According to r2SCAN + transition-state theory with r2SCAN vibrations, an adsorbed Cu atom on fcc-Cu(110) (bulk-truncated surface) (remark: this method missed its lab check) has a log10 of the defect diffusion coefficient along [-110] in cm²/s at 300 °C of -5.0, a log10(δD_s / cm³ s⁻¹) at 100 °C along [-110] of -19.4, a log10(δD_s / cm³ s⁻¹) at 300 °C along [-110] of -16.0 and a log10(δD_s / cm³ s⁻¹) at 400 °C along [-110] of -15.0. According to r2SCAN + transition-state theory with r2SCAN vibrations, an Y vacancy in Al2Y [Fd-3m, #227] (remark: this method missed its lab check on diffusion in compounds) has a log10 D_d (D_d in cm²/s, diffusivity of the defect itself, T = 300 °C) of -8.3. According to RPBE + transition-state theory with r2SCAN vibrations, interstitial Si in CoSi [P213] (remark: the same calculation in r2SCAN missed its lab check on diffusion in compounds; its lowest form is Si on Co's site plus Co interstitial) has a log10 D_d (D_d in cm²/s, diffusivity of the defect itself, T = 300 °C) of -6.9. At the RPBE + transition-state theory with r2SCAN vibrations level, a Ru interstitial in Ru2Al3 [I4/mmm, #139] (remark: the same calculation in r2SCAN missed its lab check on diffusion in compounds; a lower path may exist; uses lower magnetic states in which it wasn't relaxed) shows a log10 of the defect diffusion coefficient along the c axis in cm²/s at 300 °C of -4.9. According to RPBE + transition-state theory with r2SCAN vibrations, an Al vacancy in AuAl [P2_1/m, #11] (lattice parameter β = 92 deg) (remark: the same calculation in r2SCAN missed its lab check on diffusion in compounds; the path runs obliquely to this direction) has a common logarithm of the defect's diffusion coefficient, in cm²·s⁻¹, at 300 °C across (100) of -8.2. At the r2SCAN + transition-state theory with r2SCAN vibrations level, a Zr interstitial in ZrSi2 [Cmcm, #63] (remark: this method missed its lab check on diffusion in compounds; a lower path may exist) shows a base-10 logarithm of the b-axis defect diffusivity in cm²/s at 300 °C of -37.5. At the RPBE + transition-state theory with r2SCAN vibrations level, a Zr interstitial in ZrSi [Cmcm, #63] (remark: the same calculation in r2SCAN missed its lab check on diffusion in compounds; its lowest form is Zr on Si's site plus Si interstitial; a lower path may exist) shows a base-10 logarithm of the a-axis defect diffusivity in cm²/s at 300 °C of -15.3. At the r2SCAN + transition-state theory with r2SCAN vibrations level, the Ca adatom on Al4Ca(112) (I4/mmm, Al termination) (unreconstructed surface, lowest-energy termination) (remark: this method missed its lab check on pure metals' adatoms) shows a decimal logarithm of the defect diffusivity in cm²/s for surface migration across [-110] at 300 °C of -12.7, a common logarithm of the surface mass-transport product δD (cm³/s) across [-110] in stoichiometric material at 100 °C of -39.3, a common logarithm of the surface mass-transport product δD (cm³/s) across [-110] in stoichiometric material at 300 °C of -28.5 and a common logarithm of the surface mass-transport product δD (cm³/s) across [-110] in stoichiometric material at 400 °C of -25.4.